boron arsenide (BAs) [F-43m], Si_B at the As core of the 30° Shockley partial dislocation, Burgers vector 1/6⟨112⟩, line along ⟨110⟩, glide plane (111), core structure: glide set, with its core atoms paired along the line, one defect per 13.5 Å of line by r²SCAN → distance from Si to its nearest atom (at the core, charge -1) 2.26 Å, Löwdin charge of Si (at the core, charge -1) 0.28 e, distance of its best site from the core's centre (charge -1) 1.6 Å, excess Voronoi volume of its best site in the clean core (charge -1) -0.2 %
gallium arsenide (GaAs), defect pair of substitutional Zn on the Ga site and a Ga-site vacancy, spin magnetic moments of 2 and 1 μB in charge states 0 and -1, respectively by DD-r2SCAN (remark: the same atoms are lower as another defect; it has rearranged away from the named sites; one vibration describes it poorly; such values missed their lab check) → effective phonon energy (charge 0, along the 0/-1 configuration coordinate) 13 meV, Huang Rhys factor (charge -1, from the geometry of charge 0) 45, effective phonon energy (charge -1, along the 0/-1 configuration coordinate) 15 meV, emission width at 0 K (electron capture at charge 0) 0.07 eV
an intermediate of the gas-phase ligand exchange IrH3F3 + SiH4 → IrH4F2 + SiH3F, quartet, whose only reacting bonds are the old Ir-F and the new Si-F by r2SCAN-D4//ωB97X-D3(BJ) (remark: not checked against measurements; a species has a lower, rearranged form; strong spin-orbit coupling is left out; a species is a high-lying quartet, not what would really form) → enthalpy at 298 K relative to the separated reactants -32.7 kJ/mol
fluorinated wurtzite ZnO(10-10) (F coverage 11.9 nm⁻²), surface O atom (bonded to 4 Zn; 1.7 Å below the adsorbate-free surface's top heavy atom) beside reacted HBr (split into Br (on Zn) and H (on O)), adsorbate coverage of 0.75 per nm² by r2SCAN on r2SCAN+rVV10 geometries (remark: the surface is metastable, as it has a lower form; other products may be lower) → Bader charge of O (ground state) -1.24 e, Bader charge of O (with the core hole, counting its charge) -0.78 e